First-principles data

Formula  Space group  Case  Functional  Result  observed
ZrMoGa3  Pmma  -  DFT (r2SCAN)  calculated electronic band gap 0.00 eV  -
CrSi2O2N3  Imm2  -  r2SCAN+rVV10  largest atomic magnetic moment 0.92 μB; magnetization 0.00 T; ferromagnetic stabilization energy relative to the lowest competing magnetic order -42.8 meV per magnetic atom  -
Sr2ZnGeS5  P21/c  -  DFT (r2SCAN)  mean atomic volume 25.0 Å³ per atom  -
Al2VO4  P21/m  -  r2SCAN+U  largest atomic magnetic moment 2.09 μB; magnetization 0.00 T; ferromagnetic stabilization energy relative to the lowest competing magnetic order -284 meV per magnetic atom  -
FePdSnGeS4  P1  -  r2SCAN+rVV10  mean atomic volume 20.3 Å³ per atom  -
NiAuS2  R-3m  -  DFT (r2SCAN)  K_0 95 GPa  -
Ag2CuO(SeO3)  P-1  -  r2SCAN+rVV10  ΔH_f -0.60 eV/atom  -
Rb3SmSb2  Ibam  non-spin-polarized  r2SCAN+rVV10  ΔH_f -0.77 eV/atom  -
Ge(1 0 0)  -  -  DFT (r2SCAN)  specific surface energy 1.10 J m-2  Ge (Fd-3m): surface energy = 1.06 J/m² ({111} implied)
PtTi2Te4  P21/m  -  r2SCAN+rVV10  mean atomic volume 26.1 Å³ per atom  -
SrSi2  Pnma  -  DFT (r2SCAN)  net spin moment 0.00 Bohr magnetons per atom  -
Cs2LiNbSe4  C2  -  HSEsol  ΔH_f -1.26 eV/atom  -
DyPtAu  I4mm  -  DFT (r2SCAN)  rigidity modulus 39 GPa; Young's modulus 106 GPa  -
ScRuSn2  Immm  -  DFT (r2SCAN)  net spin moment 0.00 Bohr magnetons per atom  -
CaNdNi6  R-3m  -  DFT (r2SCAN)  density 7.70 g/cm3; decomposition energy (negative if stable) 7 meV atom⁻¹; N(E_F) 0.65 per eV per atom  -
Mn3Al2SiO10(OH)2  Pm  -  r2SCAN+rVV10  net spin moment 0.00 Bohr magnetons per atom  -